## tetragonal Pb₃ZrTi₂O₉ [#99]
r2SCAN results
remark: doubtful: it includes the strain energy of another functional's geometry
enthalpy of formation: -2.59 eV per atom

## CSi3O8 [C2/m]
r2SCAN results
enthalpy of formation: -1.95 eV per atom

## Chevrel-phase Mo₆TlSe₈
vdW-DF-cx results
enthalpy of formation: -0.49 eV per atom

## hexagonal HfNbN₂ [#187]
r2SCAN results
enthalpy of formation: -1.54 eV per atom

## orthorhombic ordered Zr₀.₅Ti₀.₅Si [#26]
PBEsol results
enthalpy of formation: -0.90 eV per atom

## orthorhombic Sc₃Ti₂N₃O₄ [#71]
PBEsol results
enthalpy of formation: -2.32 eV per atom

## trigonal Pb₂CGe [#156]
PBE results
enthalpy of formation: 0.77 eV per atom

## monoclinic RuPtGeSi [#4]
r2SCAN results
enthalpy of formation: -0.37 eV per atom

## hexagonal ordered Cs₃P₀.₅As₀.₅ [#187]
PBE results
enthalpy of formation: -0.20 eV per atom

## tetragonal PbZn₂PSb [#99]
PBE results
enthalpy of formation: 0.06 eV per atom

## tetragonal TiNbO₄ [#119]
PBEsol results
enthalpy of formation: -2.88 eV per atom

## trigonal Sn₂GeC [#156]
LDA results
enthalpy of formation: 0.68 eV per atom